First-principles data

Task: estimate the transition-state theory on HSE06-D3(BJ)//r2SCAN+rVV10 result for the reaction Ru(C5H5)(CO)2* + H2 → RuH(C5H5)(CO)2* + H* (with that H on an atom that held the fragment, and then RuC7H6O2 leaves to the gas) on amorphous SiO2 with 4.1 OH per nm², carrying the product of O-H* + RuCpEt(CO)2 → O-Ru(C5H5)(CO)2* + C2H6 (1.45 nm² supercell, gas pressure 10 Pa) (remark: not checked against measurements; one patch of a glass that a learned potential made; the precursor's own reaction is doubtful; the slab has a lower form).
Answer: Arrhenius activation energy of the reaction from the adsorbed state (250 °C) 1.19 eV, log10 of the rate constant of the reaction from the adsorbed state in s⁻¹ (250 °C) 0.5, log10 of the reverse rate constant in s⁻¹ (250 °C) -3.0, Arrhenius activation energy of desorption of the gaseous product (250 °C) 0.92 eV, log10 of the rate constant of desorption of the gaseous product in s⁻¹ (250 °C) 9.7 and log10 of the reaction probability per collision (250 °C) -12.5

Q: What does transition-state theory on rev-vdW-DF2//r2SCAN+rVV10 give for the reaction Mo-[C3H7Si]* + MoCl5 → Mo-MoCl4* + [C3H7Si]Cl at a full inhibitor layer of trichloro(propyl)silane (bound by Si(nPr)Cl3 → SiC3H7* + 3 Cl*; 2.0 per nm²) on bare Mo(110) (1.54 nm² cell, gas at 10 Pa) (remark: not checked against measurements; a higher saddle may lie on the way; from a constrained structure, not a true saddle; with estimated vibrations)?
A: The Arrhenius activation energy of the reaction from the adsorbed state (400 °C) is 1.11 eV, the log10 of the rate constant of the reaction from the adsorbed state in s⁻¹ (400 °C) is 4.9 and the log10 of the forward rate per site in s⁻¹, ignoring the reverse reaction (400 °C) is 2.8.

Task: estimate the transition-state theory on optB88-vdW//r2SCAN+rVV10 result for the reaction Mo(MeCp)(CO)2(NO) → O* + C8H7MoNO2* (Mo(MeCp)(CO)2(NO) = dicarbonyl(methylcyclopentadienyl)(nitrosyl)molybdenum) at a full inhibitor layer of bis(dimethylamino)dimethylsilane (bound by SiMe2(NMe2)2 → SiC4H12N* + C2H6N*; 1.1 per nm²) on bare TiN(100) (1.78 nm² cell, gas at 10 Pa) (remark: not checked against measurements; from a constrained structure, not a true saddle; its electronic state is in doubt; the rate leaves out the wait in a deeper state, so may be far too fast; the top may be a constrained point on the way into the layer; with estimated vibrations).
Answer: Arrhenius activation energy of the reaction from the adsorbed state (250 °C) 1.14 eV, log10 of the rate constant of the reaction from the adsorbed state in s⁻¹ (250 °C) 2.5, log10 of the reverse rate constant in s⁻¹ (250 °C) -10.8 and log10 of the reaction probability per collision (250 °C) -4.8

Task: estimate the transition-state theory on HSE06-D3(BJ)//r2SCAN+rVV10 result for the reaction Mo(cht)(CO)3 → Mo(cht)(CO)2* + CO (Mo(cht)(CO)3 = tricarbonyl(cycloheptatriene)molybdenum) at a full inhibitor layer of acetylacetone (enol) (bound by Hacac + OH* → C5H7O2* + H2O; 3.6 per nm²), less one molecule per cell, on OH-terminated amorphous Al2O3 (7.2 OH nm⁻²) (1.11 nm² supercell, gas pressure 10 Pa) (remark: not checked against measurements; a lower path may exist; an unconfirmed saddle; one patch of a glass that a learned potential made; the slab has a lower form; with estimated vibrations).
Answer: Arrhenius activation energy of the reaction from the adsorbed state (250 °C) 2.91 eV, log10 of the rate constant of the reaction from the adsorbed state in s⁻¹ (250 °C) -16.2, log10 of the reverse rate constant in s⁻¹ (250 °C) 9.5 and log10 of the reaction probability per collision (250 °C) -28.1